Calculated properties

revTPSS predicts that BiRhSe (No. 198) (at 3 GPa) has a calculated bandgap of 0.36 eV.

HSE06 predicts that Pb6SSe3Te2 (No. 156) has a calculated bandgap of 0.94 eV.

LDA gives O8SiSn2Zn2 (No. 12) a calculated bandgap of 1.51 eV.

PBEsol predicts that BaBiCsHg (No. 216) has a calculated bandgap of 0.54 eV.